Within r2SCAN, tetragonal KHF2 is found to have an ε∞ (r2SCAN) of 1.90. Within r2SCAN, stannite-type Cu2ZnGeS4 is found to have an ε∞ (r2SCAN) of 7.87. Experiment gives Cu2ZnGeS4 (phase not stated) an electronic permittivity of 6.3 (Sellmeier extrapolation to infinite wavelength, spectroscopic ellipsometry). Ge2 O7 Sc2 (Fd-3m, No. 227) was studied in r2SCAN, where its ε∞ (r2SCAN) equals 4.40. rhombohedral CuScO2 was studied in r2SCAN, where its ε∞ (r2SCAN) equals 5.50. Within r2SCAN, Cu2 Mg1 S4 Sn1 (I-42m, No. 121) is found to have an ε∞ (r2SCAN) of 7.72. Ge3 Mg2 O8 (P4332, No. 212) was studied in r2SCAN, where its ε∞ (r2SCAN) equals 3.23. Within r2SCAN, Ag1 Cd1 In1 Se3 (C2221, No. 20) is found to have an ε∞ (r2SCAN) of 7.70. Within r2SCAN, Au1 Ba1 O2 (C2/m, No. 12) is found to have an ε∞ (r2SCAN) of 5.43.